In3Se4 [R-3m] by r2SCAN meta-GGA => formation energy per atom -0.65 eV per atom
CuKO$_{2}$ [C2/m] by r²SCAN+U => mass density 3.81 g/cc
La12Ni5Bi [Immm] by Meep, on r²SCAN => dense-line contrast of the mask 94.1 %, best focus (BF) difference between two pitches on the photomask 17.5 nm
Na$_{3}$PO$_{4}$ [Pmn2$_{1}$] by r2SCAN meta-GGA => static k value 4.5